Computed values

We ran r2SCAN shifted to the HSE06 gap on InNb<sub>3</sub>O<sub>9</sub> (space group P2<sub>1</sub>, no. 4) and found that its threshold energy for direct absorption of 1 per micrometer is 4.61 eV, its theoretical absorption edge offset above E<sub>g</sub> is 0.32 eV, its threshold energy for direct absorption of 10 per micrometer is 4.77 eV, its absorption coefficient at 589 nm from direct transitions is 0.00 per μm and its theoretical maximum power conversion efficiency of a 0.5 μm thick solar cell from direct absorption is 0.0 %.
When Ca<sub>2</sub>CrNbO<sub>6</sub> (space group I4/m, no. 87) is calculated with r2SCAN+U shifted to the HSE06 gap, the threshold energy for direct absorption of 1 per micrometer is 4.37 eV, the theoretical absorption edge offset above E<sub>g</sub> is 0.77 eV, the threshold energy for direct absorption of 10 per micrometer is 4.51 eV, the absorption coefficient at 589 nm from direct transitions is 0.00 per μm and the theoretical maximum power conversion efficiency of a 0.5 μm thick solar cell from direct absorption is 0.0 %.
When GaKP4O12 (space group C2/m) is calculated with r2SCAN shifted to the HSE06 gap, the threshold energy for direct absorption of 1 per micrometer is 7.58 eV, the theoretical absorption edge offset above E<sub>g</sub> is 0.78 eV, the threshold energy for direct absorption of 10 per micrometer is 8.75 eV, the absorption coefficient at 589 nm from direct transitions is 0.00 per μm and the theoretical maximum power conversion efficiency of a 0.5 μm thick solar cell from direct absorption is 0.0 %.
We ran r2SCAN+rVV10 shifted to the HSE06 gap on NaPb<sub>2</sub>ScCl<sub>8</sub> (space group P2/m, no. 10) and found that its threshold energy for direct absorption of 1 per micrometer is 4.30 eV, its theoretical absorption edge offset above E<sub>g</sub> is 0.09 eV, its threshold energy for direct absorption of 10 per micrometer is 4.56 eV, its absorption coefficient at 589 nm from direct transitions is 0.00 per μm and its theoretical maximum power conversion efficiency of a 0.5 μm thick solar cell from direct absorption is 0.0 %.